Calculated properties

Calculations on In$_3$GaO$_6$ in R-3 with HSE06 yield a HSE06 Fermi surface complexity factor for electrons of 1, a HSE06 electron effective mass along the lightest direction of 0.23 m_0, a HSE06 conduction-band effective mass in the heavy-mass direction of 0.24 m_0, an assured n-type complexity factor calculated with the HSE06 hybrid functional of 1, an assured m*$_{DOS}$,e (HSE06) of 0.23 m_0 and a min[E$_{CB2}$(k) − E$_{CB1}$(k)] for k near the CBM (HSE06, up to 5 eV) of 4.09 eV.

With HSE06, we obtain for lanthanum tantalum oxynitride (LaTaON$_2$) in Fmmm a HSE06 Fermi surface complexity factor for electrons of 5.8, a HSE06 electron effective mass along the lightest direction of 0.21 m_0, a HSE06 conduction-band effective mass in the heavy-mass direction of 5.38 m_0, a HSE06 minimum direct CB1–CB2 splitting near the CBM of 0.16 eV, an assured n-type complexity factor calculated with the HSE06 hybrid functional of 3.9 and an assured m*$_{DOS}$,e (HSE06) of 0.84 m_0.

With HSE06, we obtain for beta-Sr2SiO4 in P21/c a HSE06 Fermi surface complexity factor for electrons of 1, a HSE06 electron effective mass along the lightest direction of 0.40 m_0, a HSE06 conduction-band effective mass in the heavy-mass direction of 0.47 m_0, a HSE06 minimum direct CB1–CB2 splitting near the CBM of 1.03 eV, an assured n-type complexity factor calculated with the HSE06 hybrid functional of 1 and an assured m*$_{DOS}$,e (HSE06) of 0.43 m_0.

Calculations on La$_2$ZnPdO$_6$ in P2$_1$/c with HSE06 yield a HSE06 Fermi surface complexity factor for electrons of 2.3, a HSE06 electron effective mass along the lightest direction of 1.04 m_0, a HSE06 conduction-band effective mass in the heavy-mass direction of 1.26 m_0, a HSE06 minimum direct CB1–CB2 splitting near the CBM of 0.01 eV, an assured n-type complexity factor calculated with the HSE06 hybrid functional of 1 and an assured m*$_{DOS}$,e (HSE06) of 1.08 m_0.

With HSE06, we obtain for In$_6$MoO$_{12}$ in R-3 a HSE06 Fermi surface complexity factor for electrons of 2.1, a HSE06 electron effective mass along the lightest direction of 3.29 m_0, a HSE06 conduction-band effective mass in the heavy-mass direction of 4.99 m_0, a HSE06 minimum direct CB1–CB2 splitting near the CBM of 0.07 eV, an assured n-type complexity factor calculated with the HSE06 hybrid functional of 1.1 and an assured m*$_{DOS}$,e (HSE06) of 3.87 m_0.

With HSE06, we obtain for Ga2GeO5 in Pnnm a HSE06 Fermi surface complexity factor for electrons of 1, a HSE06 electron effective mass along the lightest direction of 0.31 m_0, a HSE06 conduction-band effective mass in the heavy-mass direction of 0.34 m_0, a HSE06 minimum direct CB1–CB2 splitting near the CBM of 2.75 eV, an assured n-type complexity factor calculated with the HSE06 hybrid functional of 1 and an assured m*$_{DOS}$,e (HSE06) of 0.32 m_0.

With HSE06, we obtain for Sr$_2$CaWO$_6$ in P2$_1$/c a HSE06 Fermi surface complexity factor for electrons of 1.1, a HSE06 electron effective mass along the lightest direction of 0.93 m_0, a HSE06 conduction-band effective mass in the heavy-mass direction of 1.63 m_0, a HSE06 minimum direct CB1–CB2 splitting near the CBM of 0.05 eV, an assured n-type complexity factor calculated with the HSE06 hybrid functional of 1 and an assured m*$_{DOS}$,e (HSE06) of 1.11 m_0.

Calculations on Th(NO$_3$)$_2$(OH)$_2$·2H$_2$O in C2/c with HSE06 yield a HSE06 Fermi surface complexity factor for electrons of 0.9, a HSE06 electron effective mass along the lightest direction of 3.08 m_0, a HSE06 conduction-band effective mass in the heavy-mass direction of 5.74 m_0, a HSE06 minimum direct CB1–CB2 splitting near the CBM of 0.17 eV, an assured n-type complexity factor calculated with the HSE06 hybrid functional of 0.9 and an assured m*$_{DOS}$,e (HSE06) of 3.71 m_0.

Calculations on Ag2HgSiO4 in I-4 with HSE06 yield a HSE06 Fermi surface complexity factor for electrons of 1, a HSE06 electron effective mass along the lightest direction of 0.32 m_0, a HSE06 conduction-band effective mass in the heavy-mass direction of 0.37 m_0, an assured n-type complexity factor calculated with the HSE06 hybrid functional of 1 and an assured m*$_{DOS}$,e (HSE06) of 0.33 m_0.

With HSE06, we obtain for Ca2ZnN2 in I4/mmm a HSE06 Fermi surface complexity factor for electrons of 8.4, a HSE06 electron effective mass along the lightest direction of 0.78 m_0, a HSE06 minimum direct CB1–CB2 splitting near the CBM of 1.79 eV, an assured n-type complexity factor calculated with the HSE06 hybrid functional of 8.4, an assured m*$_{DOS}$,e (HSE06) of 4.84 m_0 and a min[E$_{CB2}$(k) − E$_{CB1}$(k)] for k near the CBM (HSE06, up to 5 eV) of 1.79 eV.

Calculations on SrSeO3 in P21/m with HSE06 yield a HSE06 Fermi surface complexity factor for electrons of 2.1, a HSE06 electron effective mass along the lightest direction of 1.13 m_0, a HSE06 conduction-band effective mass in the heavy-mass direction of 3.97 m_0, a HSE06 minimum direct CB1–CB2 splitting near the CBM of 0.52 eV, an assured n-type complexity factor calculated with the HSE06 hybrid functional of 2.1 and an assured m*$_{DOS}$,e (HSE06) of 2.55 m_0.

Calculations on CaTi$_2$SnO$_6$ in Amm2 with HSE06 yield a HSE06 Fermi surface complexity factor for electrons of 2.3, a HSE06 electron effective mass along the lightest direction of 0.98 m_0, a HSE06 conduction-band effective mass in the heavy-mass direction of 27.07 m_0, a HSE06 minimum direct CB1–CB2 splitting near the CBM of 1.05 eV, an assured n-type complexity factor calculated with the HSE06 hybrid functional of 1.8 and an assured m*$_{DOS}$,e (HSE06) of 2.05 m_0.